First-principles data

crystal	symmetry	theory	optical birefringence at λ = 589 nm (provided ħω is below the direct bandgap)	index of refraction at λ = 589 nm (if hν is below the direct bandgap)
Sb4O5	P3m1	r2SCAN with independent particles and HSE06's gap, at 589 nm	0.003	2.29